At the HSE06 level, CaRh2O4 (Pnma, No. 62) shows a computed least direct gap of 2.77 eV and a computed band gap with spin-orbit coupling of 2.76 eV.

At the r²SCAN+U level, CaNdAlO4 (I4mm) (remark: 4f moments left out) shows a net magnetic moment of 0.0 μB per atom.

At the Meep, on r²SCAN level, Tm2Cr2C3 (C2/m, No. 12) shows a wire-grid extinction ratio at 193 nm of 22.9 dB and a wire-grid transmittance at 193 nm of 28 %.

At the GGA-PBEsol level, La3Sb2Te (Immm, No. 71) shows a shear modulus of 32 GPa and a Young's modulus of 80 GPa.

At the HSE06 level, RbGe (I41/acd) shows a computed least direct gap of 1.77 eV.

At the r²SCAN level, CdSe2O5 (C2/c, No. 15) shows a shear modulus of 16 GPa and a Young's modulus of 41 GPa.

At the r²SCAN's bands fitted to HSE06's (with spin-orbit coupling) level, CsBi5S8 (C2/m, No. 12) shows a band gap of the bands used, in HSE06 with spin-orbit coupling of 1.10 eV.

According to r²SCAN, Ag6In(3-2-12) (R-3, No. 148) has a surface energy of 0.9 J/m².

At the r²SCAN+rVV10 level, Hf3SnO8(010) (P2, No. 3) shows a surface energy of 1.7 J/m².

At the r²SCAN+rVV10 level, zinc-blende BeS (F-43m, No. 216) shows a volume of 14 Å³ per atom.

According to a photodiode's simulation (drift-diffusion, with HSE06's gap and carriers and r²SCAN's spectrum), BeZnSi2P4 (I-4, No. 82) has a bandwidth-efficiency product of 0.00 GHz and a quantum efficiency at 940 nm of 0.00 %.

According to phonons alone in r²SCAN, at 300 K, Ca2Cu7Al3 (P2/m, No. 10) has a mean free path of electrons at 300 K in r2SCAN of 10.2 nm.